DFT results

triclinic C8H6BrN3O [P-1, no. 2] by r²SCAN+rVV10 -> formation enthalpy 0.0 eV/atom